the aqueous cleavage of the Ge-Si bond of GeH2(OH)-SiH3 (a cluster model of SiGe) by F⁻, 3 further explicit waters, etchant at 1 mol/L, associative path by PBE0-D3(BJ)/SMD//B3LYP-D4 (remark: this method missed its lab check) => Gibbs free energy of the reactant complex relative to the separated reactants at 25 °C 25.8 kJ/mol, free energy of intermediate 1 (adduct) at 25 °C with respect to the separated reactants 48.1 kJ/mol, second-intermediate free energy referenced to the free reactants (bond broken, entering group bonded to the centre, 25 °C) 128.7 kJ/mol, Gibbs free energy of intermediate 3 (bond cleaved, new group on the central atom) relative to the separated reactants at 25 °C 132.5 kJ/mol, G(TS4) − G(separated reactants) for H transfer at 25 °C 136.5 kJ/mol, Gibbs free energy of the product complex relative to the separated reactants at 25 °C 35.6 kJ/mol
neutral Ga atom interacting with a neutral Nb atom in vacuum, lowest electronic state found, unrestricted calculation by scalar-relativistic MP2 (remark: less sure, as one determinant describes the pair poorly; unlike r2SCAN's) => net number of unpaired spins at a separation of 1.8 Å 0.00
bare W(110) versus amorphous Si3N4 with 4.3 NH2 and 4.3 NH per nm², initial uptake of Mo(CO)6 after the inhibitor trimethoxy(propyl)silane (100 Pa; a layer with a one-molecule gap in each cell wherever it stays), precursor at 10 Pa by transition-state theory on optB88-vdW//r²SCAN+rVV10 (no better than guessing on published processes) (remark: r2SCAN+rVV10 missed its lab check on sticking probabilities; first steps on ideal surfaces, not a film's selectivity; one patch of a glass that a learned potential made; the slab has a lower form; this approach missed its lab check on selectivity) => lg of the substrate-to-substrate uptake rate ratio, W(110) divided by Si3N4, T = 150 °C 10.4
the gas-phase dissociative ionization e⁻ + SbF2Cl → SbFCl + F⁺ + 2 e⁻ by CCSD(T)//ωB97X-D3(BJ) (remark: not checked against measurements) => thermodynamic threshold energy at 0 K 22.20 eV
amorphous In-Ga-Zn-O (In:Ga:Zn = 4:2:3), O atom (bonded to 1 In, 1 Ga and 1 Zn at 1.84 to 2.20 Å), defect-free, melt-quenched sample 1 by HSE06 on r²SCAN geometries (remark: such values missed their lab check; a learned potential made the glass) => C_Q (e²qQ/h) of ¹⁷O 5.04 MHz
amorphous In2O3, O atom (neighbours In at 2.06 Å (which has 5 O), In at 2.07 Å (6 O), In at 2.12 Å (6 O)), pristine, quenched model 4, 1 eV broadening, energies calibrated against the measured ZnO peak by LAK with a full core hole on r²SCAN geometries (remark: not checked against measurements; a learned potential made the glass) => O K-edge σ_abs at peak 1 of 2 0.91 Mb, absolute height of the 2nd of 2 peaks in the oxygen K-edge absorption spectrum 0.86 Mb
the gas-phase reaction Cu(hfac)2 → Cu(hfac) + hfac, hfac: hexafluoroacetylacetonate by r²SCAN+rVV10//PBE0-D3(BJ) (remark: not checked against measurements) => reaction enthalpy at 298 K 351.7 kJ/mol
In2O3:W (Ia-3, [W] = 9.5×10²⁰ cm⁻³, 3.12% of In sites), ordered neutral dopants, site CN = 6 (O neighbors), undoped-host lattice (r2SCAN), site sym. 2, w/o SOC by LAK on r²SCAN geometries (remark: not checked against measurements; another form is close in energy, and other methods may prefer it) => fraction of the conduction band edge state on tungsten 1.1 %, minority-spin CBM minus majority-spin CBM 0.026 eV
the aqueous conversion of [Si(C7H4O3)(OH)3]⁻ (trigonal bipyramidal, singlet, ligand bound by 1 carboxyl O and 1 phenolic O) to [Si(C7H5O3)(OH)4]⁻ (trigonal bipyramidal, singlet, ligand bound by 1 phenolic O, protonated at carboxyl O), balanced by liquid water; ligand, in any protonation state: salicylate by ωB97M-V/SMD//B3LYP-D4 with no outer waters (remark: not checked against measurements) => ΔG°(25 °C) 32.0 kJ/mol
Al(CH3CH(CH2)CH3)3F* + TaF4* → Al(CH3CH(CH2)CH3)2F* + Ta(CH3CH(CH2)CH3)F4* on the Al-terminated Al3Ta(110) surface by harmonic transition-state theory on optB88-vdW//rev-vdW-DF2 (remark: the same calculation in rev-vdW-DF2 missed its lab check on barriers; the barrier may be too low, as DFT didn't follow the whole path) => log10 k_fwd (s⁻¹ per site, unit coverages) at 200 °C -2.1, log10 k_fwd (s⁻¹ per site, unit coverages) at 300 °C 0.4, log10 k_fwd (s⁻¹ per site, unit coverages) at 400 °C 2.1, log10 kb (s⁻¹ per site, unit coverages) at 300 °C 1.3
solid Ru(C6H4N)(C5H5) (C6H4N has SMILES [N-]=C=C1C=CC=C1), molecular crystal, space group P212121, 4 formula units per primitive cell, hypothetical packing copied from the Fe analogue by rev-vdW-DF2 (remark: this method missed its lab check on differences between like compounds) => zero-point energy change on sublimation -3.7 kJ/mol
β-Si3N4(0001) with 6.0 NH2 and 6.0 NH per nm², band of the bend of NH bonded to two Si (the highest in wavenumber of 4 such; one mode per cell) at the reacting site before the step N-HfCl3* + NH3 → N-HfCl2(NH2)* + HCl (earlier: HfCl4 binds at N-H and loses Cl as HCl), 1.5 nm² cell by DFT-PBEsol (remark: such values missed their lab check in r2SCAN+rVV10) => harmonic vibrational frequency 1187 cm-1
α-cristobalite SiO2(101) surface with a single-silanol density of 4.9 nm⁻², reaction O-H* + SiMe3(OEt) → O-SiMe2(OEt)* + CH4 (first ligand exchange), 1.63 nm² surface cell by transition-state theory on HSE06-D3(BJ)//r²SCAN+rVV10 (remark: r2SCAN+rVV10 missed its lab check on barriers) => log k (base 10, s⁻¹) referenced to the adsorbed state, T = 100 °C -14.7, log k (base 10, s⁻¹) referenced to the adsorbed state, T = 200 °C -9.1, log k (base 10, s⁻¹) referenced to the adsorbed state, T = 300 °C -5.5, log k (base 10, s⁻¹) referenced to the adsorbed state, T = 400 °C -3.0
gas-phase reaction TiCl3(OtBu) → TiCl3(OH) + Me2C=CH2 by PBE0-D3(BJ) (remark: not checked against measurements) => one-step enthalpy of the transition state relative to the reactants at 298 K 163.1 kJ/mol, single-step entropy of activation, ΔS‡, at 298 K and 1 bar 10 J/(mol K)
amorphous InGaZnO4, Zn atom (neighbours O at 1.91, 1.93, 1.96 and 2.03 Å; nearest metal Ga at 2.92 Å), defect-free, melt-quenched sample 3 by HSE06 ΔSCF on r²SCAN geometries (remark: not checked against measurements; a learned potential made the glass) => Zn 2p core-level binding energy shift relative to the Zn average in the defect-free film -0.42 eV
SiH3(NMe2) adsorbed on Mo(110), with half a layer of O in threefold hollows (2×1), coverage 0.89 per nm², intact by vdW-DF2 (remark: at best metastable, as a reacted form is lower in r2SCAN+rVV10) => shortest interfacial H-Mo bond, adsorbate H to substrate Mo 2.01 Å